First-principles data

| formula | symmetry | theory | equilibrium volume predicted by a machine-learned interatomic potential [Å3/atom] | MLIP formation energy of the MLIP-relaxed structure [eV per atom] | ML-predicted energy above hull at the ML-relaxed geometry [meV atom⁻¹] |
|---|---|---|---|---|---|
| Al1 Hg1 La1 Te4 | I-4, #82 | a learned potential, which relaxed it where DFT didn't | 31.33 | -0.845 | 98 |
| BeB2O4 | Pc | a learned potential, which relaxed it where DFT didn't | 8.18 | -2.689 | 142 |
| LiCaVO4 | I212121 | a learned potential, which relaxed it where DFT didn't | 12.05 | -2.806 | 25 |
| As1 Mn1 Zr1 | P4/nmm, #129 | a learned potential, which relaxed it where DFT didn't | 16.00 | -0.858 | 9 |
| B7 Se2 | C2/m, #12 | a learned potential, which relaxed it where DFT didn't | 10.84 | -0.055 | 85 |
| K4VP2I2 | P42/m | the learned potential PET-OMATPES, at its own relaxed structure and not DFT's | 42.69 | -1.099 | 54 |
| Ba2Ce2Mg2N5 | P-3m1 | a learned potential, which relaxed it where DFT didn't | 16.59 | -1.058 | 45 |
| Ge1 Li3 Rh1 | P63mc, #186 | the learned potential PET-MAD, at its own relaxed structure and not DFT's | 14.25 | -0.418 | 36 |
| Cs1 F7 Lu2 | Cmmm, #65 | the learned potential PET-MAD, at its own relaxed structure and not DFT's | 15.66 | -4.094 | 50 |
| Mn3 Na3 Ni2 O8 | R-3, #148 | a learned potential, which relaxed it where DFT didn't | 9.96 | -1.797 | 60 |
| Au1 Cl2 Cs1 | Amm2, #38 | the learned potential PET-MAD, at its own relaxed structure and not DFT's | 33.59 | -1.268 | 96 |
| Lu1 Mn1 P1 | Pnma, #62 | a learned potential, which relaxed it where DFT didn't | 16.18 | -0.999 | 192 |